First-principles data

Crystal & Case & Method & Remark & Result \\
\hline
vacuum-separated Hf$_{0.5}$Zr$_{0.5}$O$_2$ (001) slab containing 2 cation planes and constructed from the non-centrosymmetric orthorhombic structure (space group Pca2_1) & polar axis c, Hf and Zr in alternate planes, with 2 × (O replaced by 2 F) on each face per 26 Å² cell, faces named by its polarization as cut & LDA on r2SCAN+rVV10 geometries & not checked against measurements; the film left that phase as it relaxed, and what it became depends on the search; rough, as the bare film leaves this phase & energy change from the bare film (per O replaced by 2 F, taking up HF and giving off H2O, negative if favorable) -2.567 eV \\
vacuum-separated ZrO$_2$ (001) slab containing 6 cation planes and constructed from the non-centrosymmetric orthorhombic structure (space group Pca2_1) & polar axis c, with 2 × (O added as a peroxide) on each face per 27 Å² cell, faces named by its polarization as cut & HSE06 on r2SCAN+rVV10 geometries & not checked against measurements; the film left that phase as it relaxed, and what it became depends on the search; rough, as the bare film leaves this phase & energy change from the bare film (per O added as a peroxide, taking up O2, negative if favorable) 0.266 eV \\
vacuum-separated HfO$_2$ (011) slab containing 8 cation planes and constructed from the non-centrosymmetric orthorhombic structure (space group Pca2_1) & polar axis c, with 4 H2O taken up on each face per 37 Å² cell & LDA on r2SCAN+rVV10 geometries & the same calculation in r2SCAN+rVV10 missed its lab check; includes the effect of the field from its faces' net charge; rough, as the bare film leaves this phase & energy change from the bare film (per H2O taken up, negative if favorable) -1.421 eV \\